{"formula": "Mg1 Se7 Zn6", "sg": "R3m, no. 160", "xc": "r²SCANh", "theoretical electronic band gap [eV]": 2.55}
{"formula": "V₂GaC MAX phase", "case": "under uniaxial strain of +1.2% in the [112̄0] direction", "xc": "HSE06", "theoretical electronic band gap [eV]": 0.00}
{"formula": "Hf1 Ir1 Ru1 Y1", "sg": "I4/mmm, no. 139", "xc": "HSE06", "theoretical electronic band gap [eV]": 0.00}
{"formula": "Ag1 Ni5", "sg": "Cmmm, no. 65", "xc": "PBEsol+SOC", "theoretical electronic band gap [eV]": 0.00}
{"formula": "Cs2KInBrCl3", "sg": "Pm", "xc": "HSE06", "theoretical electronic band gap [eV]": 4.04}
{"formula": "Ag1 Al1 C2 V4", "sg": "P6̄m2, no. 187", "xc": "OFR2", "theoretical electronic band gap [eV]": 0.00}
{"formula": "As1 Cu1 Ga2 S2", "sg": "I4̄m2, no. 119", "xc": "HSE06", "theoretical electronic band gap [eV]": 1.19}
{"formula": "In1 La1 O3", "sg": "P6₃/mmc, no. 194", "case": "under uniaxial strain of -1% in the [112̄0] direction", "xc": "DD-PBE0", "theoretical electronic band gap [eV]": 4.26}
{"formula": "As1 Sc2 Te1", "sg": "R3m, no. 160", "xc": "HSE06", "theoretical electronic band gap [eV]": 0.00}
{"formula": "Pb1 Se2 Sn1", "sg": "Cm, no. 8", "xc": "PBE0", "theoretical electronic band gap [eV]": 1.16}
{"formula": "Ag2 B1 Ga1 S4", "sg": "I4̄, no. 82", "xc": "mBJ", "theoretical electronic band gap [eV]": 2.71}
{"formula": "As1 Au3", "sg": "Pm3̄m, no. 221", "xc": "AK13", "theoretical electronic band gap [eV]": 0.46}
{"formula": "Au2 Ca1 Li2 Y1", "sg": "Cm, no. 8", "xc": "HSE06", "theoretical electronic band gap [eV]": 0.00}
{"formula": "As1 Bi3 Se3 Te3", "sg": "R3m, no. 160", "case": "lattice fixed to that of Bi₃SbSe₃Te₃", "xc": "optB86b-vdW", "theoretical electronic band gap [eV]": 0.43}
{"formula": "RbLiSe", "sg": "P-6m2", "xc": "revPBE0", "theoretical electronic band gap [eV]": 3.89}
{"formula": "Sb1 Ti1 Zr1", "sg": "I4mm, no. 107", "xc": "HSE06", "theoretical electronic band gap [eV]": 0.00}
{"formula": "O5 P2 Rb2 S1", "sg": "Imm2, no. 44", "xc": "HISS", "theoretical electronic band gap [eV]": 6.24}
{"formula": "Ag2CdSnS2Se2", "sg": "Fmm2", "xc": "HSE06", "theoretical electronic band gap [eV]": 0.93}
{"formula": "Cd1 Mg4 S2 Se3", "sg": "Imm2, no. 44", "xc": "mBEEF", "theoretical electronic band gap [eV]": 2.97}
{"formula": "Ag2PbBr4", "sg": "C2/m", "case": "+1.5% biaxial strain in the (010) plane, other dimensions held", "xc": "RS-DDH", "theoretical electronic band gap [eV]": 4.07}
{"formula": "SrTl2P2", "sg": "C2/m", "xc": "HSE06", "remark": "doubtful", "theoretical electronic band gap [eV]": 0.31}
{"formula": "Cl2 Hg1 S2 Sb2", "sg": "C2/m, no. 12", "case": "lattice fixed to that of HgSb₂Se₂Cl₂", "xc": "r2SCAN", "theoretical electronic band gap [eV]": 1.36}
{"formula": "Zn2SnS4", "sg": "I-4", "case": "on the lattice of Zn2SnSe4", "xc": "RS-DDH", "theoretical electronic band gap [eV]": 2.52}
{"formula": "Ga1 Mg4 Ni1", "sg": "I422, no. 97", "xc": "vdW-DF3-opt1", "theoretical electronic band gap [eV]": 0.00}
{"formula": "Ag1 Au1 Ni1 Sr1", "sg": "R3m, no. 160", "xc": "PBEsol+DMFT", "theoretical electronic band gap [eV]": 0.00}
{"formula": "SrPdO3", "sg": "P6322", "xc": "PBEsol", "theoretical electronic band gap [eV]": 1.63}
{"formula": "CuSnS3", "sg": "R-3", "case": "-1.5% uniaxial strain along [0001]", "xc": "rVV10", "theoretical electronic band gap [eV]": 0.00}
{"formula": "Cd2 Pb2 S1 Se3", "sg": "Pm, no. 6", "case": "+1.2% shear, axes [001] and [010]", "xc": "GLLB-SC", "theoretical electronic band gap [eV]": 1.03}
{"formula": "B1 Co2 La1 Sn2", "sg": "P4/mmm, no. 123", "case": "lattice fixed to that of LaCo₂Ga₂B", "xc": "PBEsol", "theoretical electronic band gap [eV]": 0.00}
{"formula": "w-BN", "sg": "P63mc", "case": "+3.38% shear strain between [1-100] and [11-20]", "xc": "r2SCAN", "theoretical electronic band gap [eV]": 5.62, "expt.": "unstrained BN (phase not stated): band gap = 6.4 eV (300 K, indirect)"}
{"formula": "Ba2 Ir1 Ni1 O6", "sg": "Fm3̄m, no. 225", "xc": "PBEsol", "theoretical electronic band gap [eV]": 0.00}
{"formula": "Al2 As5 Ga4 Sb1", "sg": "P3m1, no. 156", "xc": "PBEsol", "theoretical electronic band gap [eV]": 0.00}